{"compound": "SrF2", "space_group": "Fm-3m", "system": "fluorite-type structure, in tension along [100], other stresses relaxed", "method": "r²SCAN", "spacing of the F-F neighbours stretched most by the load at 12.5% strain in tension [Å]": 3.256, "spacing of the F-F neighbours stretched most by the load at 15% strain in tension [Å]": 3.328}
{"compound": "indium zinc oxide (amorphous, 5 In per 1 Zn)", "system": "O atom (bonded to 3 In and 1 Zn; 3.19 Å from the defect) at an O vacancy holding two H (charge +2; as one H on metal and a hydroxyl; the missing O was bonded to 3 In; nearest metals In at 2.0 Å, In at 2.1 Å, In at 2.3 Å, Zn at 3.4 Å and In at 3.6 Å)", "method": "HSE06 on r2SCAN geometries", "remark": "such values missed their lab check; a learned potential made the glass", "C_Q(¹⁷O) [MHz]": -3.22}
{"compound": "rhombohedral YOF", "space_group": "R-3m", "system": "Ba on Y's site", "method": "r2SCAN with HSE06 band edges + a polaron self-interaction correction", "remark": "a charge may not be stable; this method missed its lab check on levels", "zero-phonon line (ZPL) for electron capture at q = 0 [eV]": 5.12, "lattice reorganization energy λ (e⁻ capture, initial q = 0) [eV]": 1.23, "mean energy of the phonons coupled to electron capture by a center of charge 0 [meV]": 43, "lower-bound Huang-Rhys factor for capture of an electron by the defect with charge 0": 28.9, "classical barrier for electron capture by multiphonon emission at a center of charge 0 [eV]": 3.07, "emission FWHM at 300 K for electron capture in charge state 0 [eV]": 0.66}
{"compound": "Ti–N bond scission by HF(aq) in the Ti(OH)3-NHTi(OH)3 cluster model of an oxidized Ti nitride surface", "system": "3 additional explicit water molecules, 1 M etchant, pathway in which the metal first binds the incoming group", "method": "ωB97M-V/C-PCM//B3LYP-D4", "remark": "this method missed its lab check; the change with temperature is unreliable; rough, as its top isn't a saddle; the metal has fewer neighbors than in many solids, so may react far more easily than its film; the metal may hold too few waters; ωB97M-V's barriers on metals are below measured ones; forms with a further bridge, which can be much lower, were left out", "log₁₀(k_TST/s⁻¹) per bond (80 °C, [etchant] = 1 M)": 9.5}
{"compound": "a-InGaZnO (In:Ga:Zn = 2:3:1)", "system": "In atom (neighbours O at 2.15, 2.20, 2.21, 2.21 and 2.45 Å; H at 1.83 Å; nearest metal In at 3.00 Å; 1.83 Å from the defect) at an O vacancy holding two H (charge 0; as two H on metals; the missing O was bonded to 1 In and 2 Ga; nearest metals Ga at 1.8 Å, In at 2.2 Å, Ga at 2.4 Å, Ga at 3.4 Å and Ga at 3.8 Å)", "method": "r2SCAN ΔSCF", "remark": "not checked against measurements; a learned potential made the glass", "In 3d binding energy relative to the average for indium in the defect-free film [eV]": 0.14}
{"compound": "the gas-phase dissociation B(NH2)(NHtBu)2 → B(NHtBu)2 + NH2", "method": "B2GP-PLYP-D3(BJ)//ωB97X-D3(BJ)", "remark": "not checked against measurements", "D_0 [eV]": 5.10}
{"compound": "a-InGaZnO (In:Ga:Zn = 3:2:1)", "system": "In atom (bonded to 6 O at 2.11 to 2.36 Å), melt-quench model no. 5, without defects", "method": "LAK on r2SCAN geometries", "remark": "such values missed their lab check, which had only other elements; a learned potential made the glass", "nuclear quadrupole interaction constant C_Q(¹¹⁵In) [MHz]": 130}
{"compound": "bare, unpassivated (-111) surface of the monoclinic polymorph of HfO2", "system": "C atom (in C4H9O; bonded to 3 H and C; one of 3 alike) of reacted tBuOH (split into C4H9O (on Hf) and H (on O)), θ = 0.76 nm⁻²", "method": "r2SCAN+rVV10", "remark": "other products may be lower", "d_C-H [Å]": 1.09, "bond length d(C-C) [Å]": 1.53, "height above the topmost non-hydrogen atom of the adsorbate-free surface [Å]": 2.8}
{"compound": "H2O + Si(OH)3(Si(GeH3)(SiH3)2) → Si(OH)4 + SiH(GeH3)(SiH3)2 (in water)", "system": "pure water as a continuum only, non-dissociated solutes at 1 mol/L", "method": "DLPNO-CCSD(T)/CBS//B3LYP-D4 plus ωB97M-V/SMD solvation", "remark": "checked against only a few measurements", "Gibbs free energy change for the reaction at 25 °C [kJ mol⁻¹]": -113.1}
{"compound": "reaction [Pb(CH2N5)(H2O)4]⁺ + CH2N5⁻ ⇌ [Pb(CH2N5)2(H2O)3] + H2O in water", "system": "ligand, in any protonation state: 5-aminotetrazolate", "method": "LC-ωPBE-D3(BJ)/SMD//B3LYP-D4 with no outer waters", "remark": "the same calculation in ωB97M-V/SMD missed its lab check; the method's mean absolute error on like measurements is 10.4 log units", "log₁₀ K_bind (25 °C)": 1.6}
{"compound": "the aqueous cleavage of the Si-O bond of Si(CH3)(OH)2-OSiH3 (a cluster model of a low-k organosilicate) by F⁻", "system": "2 further explicit waters, etchant at 1 mol/L, associative path", "method": "PBE0-D3(BJ)/SMD//B3LYP-D4", "remark": "this method missed its lab check", "Gibbs free energy of association of the separated reactants into the reactant complex at 25 °C [kJ mol⁻¹]": 1.6, "G_rel of the 1st TS (forming Si–F bond, 25 °C, zero at separated reactants) [kJ mol⁻¹]": 47.2, "free energy of the adduct intermediate relative to the isolated reactants at 25 °C [kJ mol⁻¹]": 32.3, "G_rel(TS2) at 25 °C (Si–O bond rupture, isolated reactants = 0) [kJ mol⁻¹]": 52.1, "Gibbs free energy of the product complex relative to the separated reactants at 25 °C [kJ mol⁻¹]": 11.9}
{"compound": "pristine Ru(0001)", "system": "band of the skeletal bend at N bonded to two C and two Ru (mixed with the skeletal bend at Ru bonded to N and 9 Ru; the 3rd highest in wavenumber of 3 such; one mode per cell) at the reacting site before the step NMe2* → NMe* + CH3* (earlier: NMe2 is adsorbed alone), 1.0 nm² surface cell", "method": "rev-vdW-DF2", "remark": "not checked against measurements", "surface-normal component of the infrared intensity per cell [km/mol]": 0.1}
{"compound": "cubic In2O3", "system": "Co_In center, charge -1, spin 3/2, on the In site with 6 O at a mean 2.19 Å, about C2 symmetry, nucleus: In with 6 O at 2.15 to 2.24 Å, 3.32 Å from the atom with the most spin, mean of 2 alike", "method": "PBEsol on HSE06 geometries", "remark": "the sign means little, as η is near 1", "CQ(¹¹⁵In) [MHz]": -92.9}
{"compound": "alpha-Al2O3", "space_group": "R-3c, #167", "system": "C_O-Ge_Al, global-minimum configuration found for each charge state", "method": "HSE06", "remark": "not checked against measurements", "change in charged-state formation energy at EF = VBM, q = -1, hydrostatic ΔV/V = -1.5% [meV]": 220, "change in charged-state formation energy at EF = VBM, q = -1, hydrostatic ΔV/V = +1.5% [meV]": -217, "change in defect formation energy at -2% biaxial strain in the (001) plane for charge state -1, with the Fermi level at the VBM [meV]": 460, "change in defect formation energy at +2% biaxial strain in the (001) plane for charge state -1, with the Fermi level at the VBM [meV]": -654, "strain-induced shift in formation energy for the lowest-energy defect orientation, uniaxial stress along [100], -1% strain, q = -1, EF = E_VBM [meV]": 61, "strain-induced shift in formation energy for the lowest-energy defect orientation, uniaxial stress along [100], +1% strain, q = -1, EF = E_VBM [meV]": -140}
{"compound": "the aqueous cleavage of the Si-H bond of SiF3-H by water (helped by H3PO4)", "system": "3 further explicit waters, etchant at 1 mol/L, associative path", "method": "ωB97M-V/C-PCM//B3LYP-D4", "remark": "this method missed its lab check; the change with temperature is unreliable", "log₁₀(k_TST/s⁻¹) per bond (80 °C, [etchant] = 1 M)": 0.9, "log₁₀(k_TST/s⁻¹) per bond (160 °C, [etchant] = 1 M)": 1.5}
{"compound": "Al-terminated NiAl(100) with one Al atom in the surface plane replaced by Sn", "method": "r2SCAN+rVV10 on rescaled rev-vdW-DF2 geometries", "remark": "the same calculation in rev-vdW-DF2 missed its lab check on pure metals", "E_segr from a like site at 5.7 Å depth to this site (negative if exothermic) [eV]": -1.88}
{"compound": "a-InGaZnO (In:Ga:Zn = 1:4:1)", "system": "Ga atom (bonded to 4 O; 3.81 Å from the defect) at an O vacancy (charge +2; the missing O was bonded to 1 In, 2 Ga and 1 Zn; nearest metals In at 2.4 Å, Ga at 2.5 Å, Zn at 2.7 Å, Ga at 2.8 Å and Zn at 3.2 Å)", "method": "LAK on r2SCAN geometries", "remark": "such values missed their lab check; a learned potential made the glass; includes a lasting rearrangement of the glass", "⁷¹Ga C_Q [MHz]": 4.6}
{"compound": "AbC AcB-stacked antiparallel heterobilayer of MgCl2 on SnS2", "system": "bottom-up stacking notation, uppercase anions, strained into a commensurate 1×1 cell", "method": "HSE06 on r2SCAN+rVV10 geometries", "remark": "not checked against measurements", "VBM with respect to the top-side vacuum level (at 0.28 of the way from Γ to M) [eV]": -7.315, "projected weight of the highest-energy valence band state on layer 1 from the bottom [%]": 100, "projected weight of the highest-energy valence band state on layer 2 from the bottom [%]": 0.00, "M-valley conduction band edge Ec relative to the vacuum level on the upper side [eV]": -4.851, "layer 1 contribution to the CBM (layers counted from the bottom) [%]": 99, "layer 2 contribution to the CBM (layers counted from the bottom) [%]": 1}
{"compound": "surface reaction SiHCl3(ad) → SiHCl2(ad) + Cl(ad) on the Si termination of C54-TiSi2(111) in the presence of 5.9 preadsorbed I atoms per nm²", "system": "supercell area of 1.36 nm²", "method": "RPBE//rev-vdW-DF2", "remark": "the layer has a lower arrangement that the search missed; the surface itself rearranges; only an estimate, as no saddle converged; it binds differently on the clean surface", "ΔΔE_TS (covered − clean, each vs. gas phase) [eV]": 1.87}
{"compound": "one added water molecule, intact or split into two hydroxyls, in amorphous Ga-Zn oxide (Ga:Zn = 5:1)", "system": "at a site beside a void where it rests at charge 0 as a whole molecule, with O bonded to Ga at 1.96 Å", "method": "r²SCAN", "remark": "a learned potential made the glass; not checked against measurements, and a related check on crystals missed; one site in one model", "dissociation energy ΔE_diss (intact molecule → two hydroxyls) [eV]": 0.07}
{"compound": "a single Cr adatom on Hf(0001)", "method": "PBEsol", "distance to the closest Hf atom at the transition state for the easiest surface hop [Å]": 2.64, "adatom z coordinate at the saddle point of the easiest hop, with the clean surface's topmost atom at z = 0 [Å]": 2.00, "unsigned Hirshfeld spin moment of the adatom in the transition state for the easiest hop [Bohr magnetons]": 3.78}
{"compound": "O_i point defect near the interface of a-HfO2 on a-SiO2", "system": "a-HfO2, 1.0 Å from interface 2, neighbours 2 Hf + 1 O at q = +2, 2 Hf + 1 Si at q = -2", "method": "TASK", "remark": "one site in one model; a metastable level in HSE06; the defect moves or rebonds away from this site; the same calculation in HSE06 missed its lab check", "thermodynamic charge-state transition energy (0/-1) measured from the valence band top of amorphous HfO2 [eV]": 1.71}
{"compound": "clean RuO2(110)", "system": "ordered monolayer of the alcohol C8H18O (R-OH → RO* + H*, R = octyl, H* on a surface anion), 2.55 molecules/nm², 1 per cell", "method": "r2SCAN+rVV10 on rev-vdW-DF2 geometries", "remark": "not checked against measurements; r2SCAN+rVV10's magnetism here may be an artefact; without spin, though the layer may be magnetic", "monolayer formation energy per molecule from the uncoated substrate and the vapor (negative values favorable) [eV]": -2.64}
{"compound": "Ni3Al", "space_group": "Pm-3m", "system": "randomly placed Al vacancies, 5.8 per 100 lattice sites, or 23% of the Al sites, begun with parallel moments", "method": "PBEsol", "ρ [g cm⁻³]": 7.76, "volume dilatation referred to a perfect lattice of as many sites (uncertain by no less than 0.5 percentage points) [%]": -2.9}